{"formula": "decomposition of adsorbed BHN(C(CH3)(NCH3))(CH3) to adsorbed N,N'-dimethylacetamidinate and adsorbed BH over Ru(10-15)", "case": "Me-amd: N,N'-dimethylacetamidinate", "xc": "harmonic transition-state theory on RPBE//rev-vdW-DF2", "remark": "a bond is so stretched that an adsorbate may be little more than its pieces; the barrier may be far too high, as the path may not begin at the reactant's lowest pose", "log10 of the forward rate coefficient in s⁻¹ at 200 °C": 5.5, "log10 of the forward rate coefficient in s⁻¹ at 300 °C": 6.8, "log10 of the forward rate coefficient in s⁻¹ at 400 °C": 7.7}
{"formula": "bond scission of adsorbed SiCl3 that gives SiCl2* and Cl* on nickel (111)", "xc": "harmonic transition-state theory on optB88-vdW//rev-vdW-DF2", "remark": "the same calculation in rev-vdW-DF2 missed its lab check on barriers", "log10 of the forward rate coefficient in s⁻¹ at 200 °C": 11.9, "log10 of the forward rate coefficient in s⁻¹ at 300 °C": 12.0, "log10 of the forward rate coefficient in s⁻¹ at 400 °C": 12.0, "log10 of the reverse rate coefficient in s⁻¹ per surface site at 300 °C, for unit coverages of the reacting species": 7.1}
{"formula": "reaction ScCpCl* → Sc(Cp)* + Cl* on Al/Sc-terminated Al3Sc(111)", "xc": "harmonic transition-state theory on optB88-vdW//rev-vdW-DF2", "remark": "the same calculation in rev-vdW-DF2 missed its lab check on barriers; the saddle has no imaginary mode on a rigid slab", "log10 of the forward rate coefficient in s⁻¹ at 200 °C": 4.4, "log10 of the forward rate coefficient in s⁻¹ at 300 °C": 5.8, "log10 of the forward rate coefficient in s⁻¹ at 400 °C": 6.8, "log10 of the reverse rate coefficient in s⁻¹ per surface site at 300 °C, for unit coverages of the reacting species": 12.2}
{"formula": "the reaction Hf(N(CH3)2)(NH2)* + H* → Hf(NH2)* + HN(CH3)2* on Hf/N-terminated HfN(100)", "xc": "harmonic transition-state theory on RPBE//rev-vdW-DF2", "remark": "the program warned about an electronic state; the saddle is only one stage's, and another may be higher; DFT didn't follow the whole path", "base-10 logarithm of the per-site forward rate constant in s⁻¹ at 200 °C and unit coverages": -14.0, "base-10 logarithm of the per-site forward rate constant in s⁻¹ at 300 °C and unit coverages": -9.2, "base-10 logarithm of the per-site forward rate constant in s⁻¹ at 400 °C and unit coverages": -5.9, "log10 of the reverse rate coefficient in s⁻¹ per surface site at 300 °C, for unit coverages of the reacting species": 6.7}
{"formula": "surface reaction CCHCHCCCH2CC(ads) + O(ads) → CCHCHCCCHCC(ads) + OH(ads) on Ir(211)", "xc": "harmonic transition-state theory on RPBE//rev-vdW-DF2", "base-10 logarithm of the per-site forward rate constant in s⁻¹ at 200 °C and unit coverages": -11.9, "base-10 logarithm of the per-site forward rate constant in s⁻¹ at 300 °C and unit coverages": -7.7, "base-10 logarithm of the per-site forward rate constant in s⁻¹ at 400 °C and unit coverages": -4.8, "log10 of the reverse rate coefficient in s⁻¹ per surface site at 300 °C, for unit coverages of the reacting species": -3.5}
{"formula": "the reaction CH3C(CH2)(CH3)N* → CH3C(CH3)N* + CH2* on Si-terminated Mo3Si(110)", "xc": "harmonic transition-state theory on optB88-vdW//rev-vdW-DF2", "remark": "the same calculation in rev-vdW-DF2 missed its lab check on barriers", "log10 of the forward rate coefficient in s⁻¹ at 200 °C": -0.8, "log10 of the forward rate coefficient in s⁻¹ at 300 °C": 1.6, "log10 of the forward rate coefficient in s⁻¹ at 400 °C": 3.3, "log10 of the reverse rate coefficient in s⁻¹ per surface site at 300 °C, for unit coverages of the reacting species": 3.6}
{"formula": "surface reaction CCHCH2CH(O)CHC(ads) + O(ads) → CCHCH(O)CH2CC(ads) + OH(ads) on W(110)", "xc": "harmonic transition-state theory on optB88-vdW//rev-vdW-DF2", "remark": "the same calculation in rev-vdW-DF2 missed its lab check on barriers", "base-10 logarithm of the per-site forward rate constant in s⁻¹ at 200 °C and unit coverages": -3.8, "base-10 logarithm of the per-site forward rate constant in s⁻¹ at 300 °C and unit coverages": -0.9, "base-10 logarithm of the per-site forward rate constant in s⁻¹ at 400 °C and unit coverages": 1.1, "log10 of the reverse rate coefficient in s⁻¹ per surface site at 300 °C, for unit coverages of the reacting species": 2.8}
{"formula": "the reaction RhCl(CO)2* → RhCl(CO)* + CO* on Rh(111) precovered with 9.9 Si per nm²", "case": "1.01 nm² cell", "xc": "harmonic transition-state theory on optB88-vdW//rev-vdW-DF2", "remark": "the same calculation in rev-vdW-DF2 missed its lab check on clean surfaces' barriers; a pose with a barely broken bond is lower; an adsorbed state may be short-lived; it may split as it lands; may be too fast, as any rise to the separated fragments isn't counted", "log10 of the forward rate coefficient in s⁻¹ at 200 °C": 11.9, "log10 of the forward rate coefficient in s⁻¹ at 300 °C": 12.3, "log10 of the forward rate coefficient in s⁻¹ at 400 °C": 12.7}